Simulation summary

Hg3Zn4Te7 (Cm) was studied in r2SCAN meta-GGA, where its mean electron mass equals 0.06 electron masses.
Within r2SCAN meta-GGA, lithium trisilicate (No. 57) is found to have a mean electron mass of 0.55 electron masses.
Experiment gives unstrained BP (zincblende, F-43m) an electron mass of 0.67 m_e (300 K). Within r2SCAN meta-GGA, boron phosphide (No. 194) (+0.75% isotropic strain within the (0001) plane) is found to have a mean electron mass of 0.47 electron masses.
CaNbO6V (No. 8) (sheared by +4.5% between the [010] and [100] axes) was studied in GGA-PBEsol (remark: doubtful), where its mean electron mass equals 2.47 electron masses.
Within GGA-PBEsol, ordered In0.25Sc0.25Al0.5N (No. 119) is found to have a mean electron mass of 0.50 electron masses.
Within HSE06+D3, CCl2F3I (No. 64) (remark: doubtful) is found to have a mean electron mass of 2.89 electron masses.
Experimentally, unstrained SiC (4H, P63mc) has an electron mass of 0.36 m_e (300 K). Within r2SCAN meta-GGA, 4H-silicon carbide (No. 186) (sheared by +1.2% between the [1-100] and [0001] axes) (remark: doubtful) is found to have a mean electron mass of 0.35 electron masses.
Mg6O8Sn (No. 225) (-0.75% isotropic strain within the (001) plane) was studied in MS0, where its mean electron mass equals 0.36 electron masses.
2H-YCuO2 (P63/mmc) (+2.4% biaxial strain in the (10-10) plane) was studied in r2SCAN meta-GGA, where its mean electron mass equals 0.71 electron masses.
Within HSE06 hybrid DFT, Ba2O3Zn (No. 71) is found to have a mean electron mass of 0.61 electron masses.
Within rVV10, C3H9ClSi (P21/m) (at 1 GPa) is found to have a mean electron mass of 0.54 electron masses.
Within r2SCAN+D3(BJ), Br2GaI (No. 12) (fixed ScBr2I cell) (remark: doubtful) is found to have a mean electron mass of 0.41 electron masses.
Ag3HfNaTe4 (No. 215) was studied in r2SCAN meta-GGA, where its mean electron mass equals 2.51 electron masses.
Within r2SCAN+D3(BJ), C22H12N2O2S (No. 2) (at a pressure of 3 GPa) (remark: doubtful) is found to have a mean electron mass of 3.60 electron masses.
ordered W0.5Mo0.5S0.5Se1.5 (No. 11) was studied in vdW-DF2, where its mean electron mass equals 0.77 electron masses.
O5Pt2Y2 (No. 84) was studied in GGA-PBEsol, where its mean electron mass equals 1.28 electron masses.
C3H2F6O4S2 (No. 4) (at a pressure of 4 GPa) was studied in EV93 (remark: doubtful), where its mean electron mass equals 5.02 electron masses.
Within r2SCAN meta-GGA, BIn3N8Y4 (No. 156) (at a pressure of 5 GPa) is found to have a mean electron mass of 0.14 electron masses.
Within mBEEF, F7GaRbSc (No. 71) is found to have a mean electron mass of 0.72 electron masses.
In5K7O16Sb4 (No. 3) was studied in HSE06 hybrid DFT (remark: doubtful), where its mean electron mass equals 1.43 electron masses.
Within r2SCAN meta-GGA, Al3CNP2Si (No. 8) (remark: doubtful: the gap is so narrow that the bands may be inverted) is found to have a mean electron mass of 0.24 electron masses.
ordered MgSn0.5Si0.5N2 (No. 121) was studied in TPSS, where its mean electron mass equals 0.22 electron masses.
Within HSE06 hybrid DFT, Cs3K2AgSb2 (R-3m) is found to have a mean electron mass of 0.19 electron masses.
scandium nitride (No. 136) (fixed GaN cell) was studied in HSE06 hybrid DFT, where its mean electron mass equals 0.46 electron masses.
Within BEEF-vdW, Li2S2SeSn (No. 36) is found to have a mean electron mass of 0.50 electron masses.
AlB2N3 (No. 12) (at a pressure of 0.5 GPa) was studied in rev-vdW-DF2, where its mean electron mass equals 0.64 electron masses.
Within r2SCAN+D3(BJ), I2SeSr2 (No. 166) is found to have a mean electron mass of 0.78 electron masses.
Within HSE06+D3, C28H10F8Se4 (P21/c) is found to have a mean electron mass of 4.05 electron masses.
Within HSE06 hybrid DFT, ordered In0.2Al0.8P0.8Sb0.2 (No. 160) (+3% (0001) biaxial strain, out-of-plane dimension fixed) is found to have a mean electron mass of 0.37 electron masses.
Within HSEsol, CdPb4Se5 (No. 139) is found to have a mean electron mass of 0.21 electron masses.
GeHgLi2S2Se2 (No. 42) was studied in GLLB-SC, where its mean electron mass equals 0.21 electron masses.
Within GGA-PBEsol, BaFNaTe (No. 129) is found to have a mean electron mass of 0.32 electron masses.